{"formula": "rutile magnesium difluoride", "sg": "P42/mnm, #136", "case": "point defect Cl_i", "xc": "hybrid DFT (HSE06)", "dNN(Cl–F) at q = +1 [angstrom]": 1.77, "dNN(Cl–Mg) at q = -1 [angstrom]": 2.30}